Calculated properties

Task: estimate the PBEsol result for RhAcH6 (space group R-3m, #166).
Answer: B_0 66 GPa

Task: estimate the PBEsol result for ZnCo3Ca2 (space group R-3m, #166).
Answer: B_0 90 GPa

Task: estimate the PET-MAD-S 1.6 (machine-learned potential) result for ZnCd2F6 (space group P-3m1, #164).
Answer: B_0 117 GPa

Task: estimate the PET-OMAD-S (machine-learned potential) result for Ag2CaSe2 (space group P-3m1, #164).
Answer: B_0 57 GPa

Q: What does PET-OMAD-S (machine-learned potential) give for Y2CuAu (space group Fm-3m)?
A: The B_0 is 83 GPa.

Task: estimate the PBEsol result for Al2CaBa2As4 (space group C2/m, #12).
Answer: B_0 45 GPa

Task: estimate the PBEsol result for Al2Cu2IrPtTi2 (space group P-4m2, #115).
Answer: B_0 187 GPa

Task: estimate the MACE-MPA-0 (machine-learned potential) result for LiZnH3 (space group R-3c).
Answer: B_0 30 GPa

Q: What does rVV10 give for AlScZn3S6 (space group R3m, #160)?
A: The B_0 is 66 GPa.

Task: estimate the MACE-MPA-0 (machine-learned potential) result for AgAuMgSr (space group R3m, #160).
Answer: B_0 36 GPa

Task: estimate the HSE12 result for Y3Sc2AlN6 (space group P4/mmm).
Answer: B_0 193 GPa

Q: What does PET-OMat-S (machine-learned potential) give for HgAuCuSiSe4 (space group I-4, #82)?
A: The B_0 is 56 GPa.

Q: What does PBEsol give for Sr4SbCl5 (space group Immm, #71)?
A: The B_0 is 30 GPa.

Task: estimate the PBEsol result for AlAu2Mg (space group Cm, #8).
Answer: B_0 108 GPa

Q: What does PBEsol give for PbCsBr2Cl (space group Cmc2_1, #36)?
A: The B_0 is 17 GPa.

Q: What does PBEsol give for KBeAs (space group P-6m2)?
A: The B_0 is 42 GPa.

Q: What does PBEsol+D3 give for Zn2HgMgTe4 (space group P-4m2, #115)?
A: The B_0 is 55 GPa.

Q: What does PBEsol give for ScAg2Ge (space group P4/mmm, #123)?
A: The B_0 is 100 GPa.

Q: What does PET-OMat-S (machine-learned potential) give for RhTa (space group Pnma, #62)?
A: The B_0 is 222 GPa.

Task: estimate the PBEsol result for V3NbC2N2 (space group Pmm2).
Answer: B_0 317 GPa

Q: What does rVV10 give for Zr2SnS3Se3 (space group P3m1, #156)?
A: The B_0 is 36 GPa.

Q: What does PBEsol give for CuScBaTe3 (space group Cmcm, #63)?
A: The B_0 is 44 GPa.

Task: estimate the PBEsol result for RbSbCl3F (space group P1).
Answer: B_0 11 GPa

Q: What does PBEsol give for YMn2Ga2 (space group I4/mmm) (remark: not the ground state)?
A: The B_0 is 99 GPa.